DFT results

Calculations on TiFeSi in Pnma with vdW-DF3-opt2 yield a DOS near EF (about ±0.4 eV) of 0.563 states/eV per atom. With DFT (PBEsol), we obtain for Be(Al) (site 2 of 2) in D022 niobium trialuminide (1 of 27 replaced) a DOS near EF (about ±0.4 eV) of 0.217 states/eV per atom. Calculations on Nb(Ta) in TaWS4 in Pmmn (1 of 4 replaced) with r²SCAN+D3(BJ) yield a DOS near EF (about ±0.4 eV) of 0.407 states/eV per atom. With DFT (r2SCAN), we obtain for Zn(Pd) in Ti6PdAu in Pm-3 (1 of 4 replaced) a DOS near EF (about ±0.4 eV) of 1.097 states/eV per atom.